First-principles data

Zr2(CN2)N2 (P63/mmc), (10-10) surface, another cut; r2SCAN (remark: may be polar); surface energy σ 1.96 J/m²